Computed values

Formula, Space group, Method, Result
MgVO3, "Cmcm, orthorhombic", r2SCAN+U, mean linear thermal expansion (100 K) -1.9 ppm/K; mean linear thermal expansion (200 K) 0.1 ppm/K; mean linear thermal expansion (300 K) 1.7 ppm/K; mean linear thermal expansion (400 K) 2.6 ppm/K; mean linear thermal expansion (500 K) 3.2 ppm/K; mean linear thermal expansion (700 K) 3.7 ppm/K
FeB-type MnB, "Pnma, orthorhombic", r²SCAN, mean linear thermal expansion (1000 K) 9.8 ppm/K; mean linear thermal expansion (1300 K) 10.0 ppm/K
ZrTiN2, P4/mmm, r²SCAN, mean linear thermal expansion (1000 K) 10.1 ppm/K; mean linear thermal expansion (1300 K) 10.3 ppm/K
Ga8As7P, "F-43m, cubic", r²SCAN, mean linear thermal expansion (1000 K) 7.1 ppm/K; mean linear thermal expansion (1300 K) 7.2 ppm/K
cubic Mg2Ge, -, r²SCAN, mean linear thermal expansion (1000 K) 16.0 ppm/K
Sc5Ti3N8, "R-3m, rhombohedral", r²SCAN, mean linear thermal expansion (100 K) 2.3 ppm/K; mean linear thermal expansion (200 K) 5.8 ppm/K; mean linear thermal expansion (300 K) 7.6 ppm/K; mean linear thermal expansion (400 K) 8.5 ppm/K; mean linear thermal expansion (500 K) 9.0 ppm/K; mean linear thermal expansion (700 K) 9.4 ppm/K
TaZn2, "P63/mmc, hexagonal", r²SCAN, mean linear thermal expansion (100 K) 7.0 ppm/K; mean linear thermal expansion (200 K) 9.6 ppm/K; mean linear thermal expansion (300 K) 10.3 ppm/K; mean linear thermal expansion (400 K) 10.5 ppm/K; mean linear thermal expansion (500 K) 10.7 ppm/K; mean linear thermal expansion (700 K) 10.8 ppm/K
Ti4O5, "I4/m, tetragonal", r2SCAN+U, mean linear thermal expansion (1000 K) 9.2 ppm/K; mean linear thermal expansion (1300 K) 9.3 ppm/K